| formula | case | method | remark | result |
|---|---|---|---|---|
| reaction IrO(Cp)* → IrO* + (Cp)* on Ir(111) | - | optB88-vdW//rev-vdW-DF2 | the same calculation in rev-vdW-DF2 missed its lab check | Ea from the adsorbed reactant 0.52 eV |
| elementary step TiCl4* + * → TiCl3* + Cl* on C54-TiSi2(111) with Si termination | - | optB88-vdW//rev-vdW-DF2 | the same calculation in rev-vdW-DF2 missed its lab check | Ea from the adsorbed reactant 0.21 eV; transition-state energy referenced to the vapor-phase reactant -0.58 eV |
| the reaction NH2* → NH* + H* on Ru(0001) precovered with 5.9 NH per nm² | 1.02 nm² cell | r2SCAN+rVV10//rev-vdW-DF2 | the same calculation in rev-vdW-DF2 missed its lab check on clean surfaces' barriers; the layer rearranges into a lower form than its reference; counts from the reactant's rearranged layer | Ea from the adsorbed reactant 1.01 eV |
| *Si2H6 → *SiH3SiH2 + *H on t-MoSi2(112) (tetragonal phase, Si-terminated) | - | r2SCAN+rVV10//rev-vdW-DF2 | the same calculation in rev-vdW-DF2 missed its lab check | Ea from the adsorbed reactant 0.43 eV; transition-state energy referenced to the vapor-phase reactant 0.05 eV |
| the reaction H2* → 2 H* on Rh(211) precovered with 15.0 H per nm² | 1.07 nm² cell | rev-vdW-DF2 | this method missed its lab check on clean surfaces' barriers; a pose with a barely broken bond is lower; an adsorbed state may be short-lived; only a state on top of the layer, and a chemisorbed one may have been missed; it may split as it lands; getting through the layer probably has a higher barrier; the top lies below the separated reactants or products | Ea from the adsorbed reactant -0.05 eV |
| breakdown of Zn(C2H5)F already adsorbed on molybdenum (110) into ZnF* and C2H5* | - | optB88-vdW//rev-vdW-DF2 | the same calculation in rev-vdW-DF2 missed its lab check | Ea from the adsorbed reactant 0.04 eV; transition-state energy referenced to the vapor-phase reactant -1.80 eV |
| formation of cyclo[CH(Si)CHCHCHCH]* and Cl* from cyclo[CH(SiCl)CHCHCHCH]* on the Si termination of MnP-type RhSi(011) (lattice constants b < a < c) | - | RPBE//rev-vdW-DF2 | - | Ea from the adsorbed reactant 0.00 eV |
| dissociation of adsorbed SiH2 into adsorbed SiH and H on Ni(111) | - | optB88-vdW//rev-vdW-DF2 | the same calculation in rev-vdW-DF2 missed its lab check | Ea from the adsorbed reactant 0.02 eV |
| the reaction SiHF2* → SiF2* + H* on Si-terminated NiSi2(111) | - | RPBE//rev-vdW-DF2 | - | Ea from the adsorbed reactant 0.93 eV |
| decomposition AlH2I* → AlHI* + H* over Al-terminated γ-TiAl(110) | - | optB88-vdW//rev-vdW-DF2 | the same calculation in rev-vdW-DF2 missed its lab check; a bond is so stretched that an adsorbate may be little more than its pieces | Ea from the adsorbed reactant 0.17 eV |
| the reaction SiF2I* → SiF2* + I* on Si-terminated TaSi2(10-12) | - | optB88-vdW//rev-vdW-DF2 | the same calculation in rev-vdW-DF2 missed its lab check | Ea from the adsorbed reactant 0.15 eV |
| dissociation of adsorbed CH3C(C)CCH2 into adsorbed CH3CC and adsorbed CH2C on the Ru/Si-terminated (110) surface of CsCl-type RuSi | - | rev-vdW-DF2 | this method missed its lab check | Ea from the adsorbed reactant 1.13 eV |
| dissociation of cyclic CH(SiI)CHCHCHCH* into (Cp)* + SiI* on Co/Si-terminated CoSi(100) | - | optB88-vdW//rev-vdW-DF2 | the same calculation in rev-vdW-DF2 missed its lab check | Ea from the adsorbed reactant 0.80 eV |
| reaction Cu(dmap)2* → Cu(dmap)* + dmap* on Al-terminated θ-CuAl2(001) precovered with 3.8 CH3 per nm² | 1.83 nm² cell, dmap: 1-dimethylamino-2-propoxide | rev-vdW-DF2 | this method missed its lab check on clean surfaces' barriers; the surface itself rearranges; the layer rearranges into a higher form than its reference, and a lower one may exist; the saddle has no imaginary mode on a rigid slab; the search may have missed a lower arrangement of the layer | Ea from the adsorbed reactant 0.02 eV |
| the reaction CH3NH* → CH3* + NH* on Si-terminated CoSi2(111) | - | r2SCAN+rVV10//rev-vdW-DF2 | the same calculation in rev-vdW-DF2 missed its lab check | Ea from the adsorbed reactant 2.69 eV |
| the reaction MoO2(NH2)Br* → MoO2(HBr)(NH)* on Mo/N-terminated β-Mo2N(001) | - | r2SCAN+rVV10//rev-vdW-DF2 | the same calculation in rev-vdW-DF2 missed its lab check; the program warned about an electronic state; only an estimate, as no saddle converged; the top lies below the separated reactants or products | Ea from the adsorbed reactant 2.88 eV |
| reaction Ru(tmm)(CO)2* → Ru(CO)2* + tmm* on Al-terminated RuAl(100) | tmm: trimethylenemethane | rev-vdW-DF2 | this method missed its lab check; a bond is so stretched that an adsorbate may be little more than its pieces | Ea from the adsorbed reactant 0.33 eV |
| dissociation of adsorbed CH3N(CH3)CH2C(CH3)(O)O into adsorbed CH3N(CH3)CH2C(CH3)O and O on Cu(111) | - | RPBE//rev-vdW-DF2 | - | Ea from the adsorbed reactant 0.27 eV |
| scission of CNH2* into CNH* and H* on the (011) face of PtSi terminated by Si (axes b < a < c) | - | optB88-vdW//rev-vdW-DF2 | the same calculation in rev-vdW-DF2 missed its lab check; the surface itself rearranges | Ea from the adsorbed reactant 0.99 eV |
| elementary step CH3N(CH)CH3* → N(CH3)2* + CH* on NiAl(110) with mixed Al/Ni termination | - | r2SCAN+rVV10//rev-vdW-DF2 | the same calculation in rev-vdW-DF2 missed its lab check | Ea from the adsorbed reactant 0.95 eV |
| CH3* → CH2* + H* on the Al-terminated Al3Ta(110) surface | - | rev-vdW-DF2 | this method missed its lab check | Ea from the adsorbed reactant 1.52 eV |
| SiHCH3(ads) → SiCH3(ads) + H(ads) on NiSi(111) with mixed Ni/Si termination | - | RPBE//rev-vdW-DF2 | the surface itself rearranges; the saddle is mainly another motion than the bond's breaking | Ea from the adsorbed reactant 0.33 eV |
| CH3NH* → CH2NH* + H* on the Al-terminated Al3Ti(110) surface | - | r2SCAN+rVV10//rev-vdW-DF2 | the same calculation in rev-vdW-DF2 missed its lab check | Ea from the adsorbed reactant 1.55 eV |